Calculated properties

compound  space group  case  functional  remark  formation energy [eV]
Pt<sub>9</sub>Zn<sub>2</sub>In  P4/mmm, No. 123  neutral Pt vacancy defect (site 2 of 4), vs. pure elements, 24 atoms/cell  r2SCAN meta-GGA  -  1.26
La<sub>2</sub>Ir<sub>4</sub>GaSi<sub>3</sub>  P-4m2, No. 115  neutral Si vacancy defect (5-fold site), vs. pure elements, 30 atoms/cell  PET-OMat-S (machine-learned potential)  -  3.32
MgRh<sub>2</sub>Si  P4/mmm, No. 123  neutral Rh on the Mg site, vs. pure elements, 32 atoms/cell  OFR2  doubtful: it includes the strain energy of another functional's geometry  1.13
TaNi<sub>9</sub>Sb<sub>2</sub>  P4/mmm, No. 123  neutral Ni vacancy defect (site 1 of 4), vs. pure elements, 48 atoms/cell  DFT (PBEsol)  -  2.19
BaCrNiAs2  I-4m2  neutral Ba vacancy, 25-atom cell, from the pure elements  r2SCAN meta-GGA  doubtful  2.83
Au<sub>2</sub>Ag<sub>5</sub>Al  Pbam, No. 55  neutral Ag on the Al site, vs. pure elements, 32 atoms/cell  PET-MAD-S 1.6 (machine-learned potential)  -  0.34
Cd<sub>3</sub>ZnSe<sub>4</sub>  Pm, No. 6  neutral Cd vacancy defect (site 3 of 3), vs. pure elements, 32 atoms/cell  MACE-MPA-0 (machine-learned potential)  -  2.05
Mg<sub>2</sub>NiAl<sub>3</sub>  P6<sub>3</sub>/mmc, No. 194  neutral Al vacancy defect, vs. pure elements, 36 atoms/cell  r2SCAN+rVV10  doubtful: it includes the strain energy of another functional's geometry  1.12
V<sub>2</sub>CdBr<sub>6</sub>  -  neutral vanadium on the Br site (next to 3 V) in a sheet, vs. pure elements, 27 atoms/cell  r2SCAN meta-GGA  not the ground state; doubtful  6.65
SrIn<sub>2</sub>SnO<sub>6</sub>  R3, No. 146  neutral In on the Sn site, vs. pure elements, 40 atoms/cell  TM  doubtful: it includes the strain energy of another functional's geometry  2.36
In<sub>6</sub>P<sub>2</sub>As<sub>3</sub>Sb  P3m1, No. 156  neutral In vacancy defect (site 2 of 6), vs. pure elements, 36 atoms/cell  HSE06 hybrid DFT  doubtful: it includes the strain energy of another functional's geometry  2.06
CaAg2SnS4  I-42m  neutral S-on-Sn antisite, 32-atom cell, from the pure elements  SG4  doubtful: it includes the strain energy of another functional's geometry  3.52
AuTeSe  P2/c, No. 13  neutral Au vacancy defect (4-fold site), vs. pure elements, 24 atoms/cell  PET-OMat-S (machine-learned potential)  -  0.70
Sc<sub>8</sub>C<sub>3</sub>N  R-3m, No. 166  neutral Sc vacancy defect (next to 2 C and 1 N), vs. pure elements, 24 atoms/cell  r2SCAN+rVV10  doubtful: it includes the strain energy of another functional's geometry  4.08
Hf<sub>2</sub>TaGe<sub>6</sub>  C222, No. 21  neutral Hf vacancy defect, vs. pure elements, 36 atoms/cell  optPBE-vdW  doubtful: it includes the strain energy of another functional's geometry  3.03
SrTa2Nb2O6  P4/mmm  neutral O vacancy (3-fold site), 33-atom cell, from the pure elements  HSE06 hybrid DFT  doubtful: it includes the strain energy of another functional's geometry  6.35
RbMgBi  P4/nmm, No. 129  neutral Rb vacancy defect, vs. pure elements, 24 atoms/cell  DFT (PBEsol)  -  1.67
famatinite-type InGa<sub>3</sub>P<sub>4</sub>  -  neutral P on the Ga site (site 1 of 2), vs. pure elements, 32 atoms/cell  PET-OMat-S (machine-learned potential)  -  2.38
AgZn<sub>7</sub>Ga<sub>4</sub>  P-3m1, No. 164  neutral Zn vacancy defect (site 1 of 4), vs. pure elements, 48 atoms/cell  DFT (PBEsol)  doubtful: the cell may not be fully relaxed  0.36
In<sub>2</sub>Ga<sub>2</sub>P<sub>3</sub>As  P1, No. 1  neutral In on the Ga site (site 4 of 4), vs. pure elements, 32 atoms/cell  DFT-LDA  doubtful: it includes the strain energy of another functional's geometry  0.24
Ca<sub>3</sub>Pt<sub>2</sub>Ge<sub>3</sub>  P2<sub>1</sub>/m, No. 11  neutral native Pt interstitial, vs. pure elements, 32 atoms/cell  r2SCAN meta-GGA  -  0.46
SrCaGa4O8  Imm2  neutral Sr-on-Ga antisite, 28-atom cell, from the pure elements  r2SCAN+rVV10  doubtful: it includes the strain energy of another functional's geometry  1.68
LaZr8  I4/mmm  neutral Zr vacancy (next to 1 La and 11 Zr), 27-atom cell, Zr-rich  PET-MAD-S 1.6 (machine-learned potential)  -  1.33
HfTaNi<sub>6</sub>  P-6m2, No. 187  neutral Ni vacancy defect (site 2 of 2), vs. pure elements, 24 atoms/cell  r2SCAN+rVV10  -  1.92
TiSiC<sub>2</sub>  P-4m2, No. 115  neutral C vacancy defect (next to 2 Si and 2 Ti), vs. pure elements, 32 atoms/cell  vdW-DF-cx  doubtful: it includes the strain energy of another functional's geometry  1.49
zirconium(II) iodide (ZrI<sub>2</sub>)  -  neutral Zr vacancy defect in a sheet, I-rich limit, 36-atom supercell  DFT-LDA  doubtful: it includes the strain energy of another functional's geometry  -2.53
MnBi<sub>2</sub>GeS<sub>6</sub>  R3, No. 146  neutral S vacancy defect (2-fold site), vs. pure elements, 30 atoms/cell  AM05  not the ground state; doubtful: it includes the strain energy of another functional's geometry  1.66
HfV<sub>6</sub>P<sub>4</sub>  P-6m2, No. 187  neutral Hf on the vanadium site (4-fold site), vs. pure elements, 33 atoms/cell  r2SCAN+SOC  doubtful: it includes the strain energy of another functional's geometry  1.15
La3Y2ScTe6  C2/m  neutral Sc-on-La antisite (site 1 of 2), 36-atom cell, from the pure elements  r2SCAN meta-GGA  -  1.52
RuCo<sub>2</sub>CuAl<sub>4</sub>  P4/mmm, No. 123  neutral Co vacancy defect (site 1 of 2), vs. pure elements, 32 atoms/cell  optB88-vdW  doubtful: it includes the strain energy of another functional's geometry  0.99
Mg<sub>3</sub>Y<sub>3</sub>Ir<sub>2</sub>Zn  P31m, No. 157  neutral native Zn interstitial, vs. pure elements, 27 atoms/cell  MS-PBEl  doubtful: it includes the strain energy of another functional's geometry  1.72
Mg<sub>3</sub>Zn<sub>3</sub>S<sub>2</sub>Te<sub>4</sub>  Cm, No. 8  neutral S vacancy defect (next to 1 Mg and 3 Zn), vs. pure elements, 36 atoms/cell  r2SCAN meta-GGA  -  3.88